[ωB97X-D3(BJ)] gaseous POCl⁻, doublet, anion of: chlorooxophosphorus: vibrational zero-point energy = 0.109 eV
[ωB97X-D3(BJ)] gaseous WF5(SH), name: pentafluoro(sulfanyl)tungsten: vibrational zero-point energy = 0.597 eV, min. harmonic vib. freq. = 48 cm⁻¹, highest harmonic vibrational frequency = 2761 cm⁻¹
[ωB97X-D3(BJ)] gaseous Li(O2CH)⁻, doublet, anion of: (formato)lithium (remark: more diffuse functions might bind the anion more): vibrational zero-point energy = 0.638 eV, min. harmonic vib. freq. = 226 cm⁻¹, highest harmonic vibrational frequency = 2936 cm⁻¹
[ωB97X-D3(BJ)] gaseous Sn(SH)⁻, triplet, anion of: (sulfanyl)tin: vibrational zero-point energy = 0.220 eV
[ωB97X-D3(BJ)] gaseous tBu, name: tert-butyl radical: vibrational zero-point energy = 3.189 eV
[ωB97X-D3(BJ)] gaseous MoCpF⁺, quartet, cation of: (cyclopentadienyl)fluoromolybdenum: vibrational zero-point energy = 2.383 eV
[ωB97X-D3(BJ)] gaseous Ga(OH)3⁺, doublet, cation of: trihydroxogallium: vibrational zero-point energy = 1.073 eV, min. harmonic vib. freq. = 109 cm⁻¹, highest harmonic vibrational frequency = 3846 cm⁻¹
[ωB97X-D3(BJ)] gaseous GaI, name: gallium monoiodide: vibrational zero-point energy = 0.015 eV, harmonic frequency ω_e = 238 cm⁻¹
[ωB97X-D3(BJ)] gaseous AlFI2⁻, doublet, anion of: fluorodiiodoaluminium: vibrational zero-point energy = 0.106 eV
[ωB97X-D3(BJ)] gaseous Mg(vinyl)2, name: divinylmagnesium: vibrational zero-point energy = 2.238 eV
[ωB97X-D3(BJ)] gaseous SiF(OSiH3), name: fluoro(siloxo)silicon: vibrational zero-point energy = 0.893 eV, min. harmonic vib. freq. = 77 cm⁻¹, highest harmonic vibrational frequency = 2276 cm⁻¹
[ωB97X-D3(BJ)] gaseous Rh(OH), name: hydroxorhodium: vibrational zero-point energy = 0.321 eV
[ωB97X-D3(BJ)] gaseous InCl3⁺, doublet, cation of: indium trichloride: vibrational zero-point energy = 0.088 eV
[ωB97X-D3(BJ)] gaseous InMe(SMe)⁺, singlet, cation of: (methanethiolato)(methyl)indium: vibrational zero-point energy = 2.060 eV
[ωB97X-D3(BJ)] gaseous C2F3Br⁺, doublet, cation of: bromotrifluoroethylene: vibrational zero-point energy = 0.557 eV, min. harmonic vib. freq. = 119 cm⁻¹, highest harmonic vibrational frequency = 1655 cm⁻¹
[ωB97X-D3(BJ)] gaseous SiH3(SMe)⁻, doublet, in loosely held pieces, anion of: (methanethiolato)silane (remark: the ion is at best metastable): vibrational zero-point energy = 1.538 eV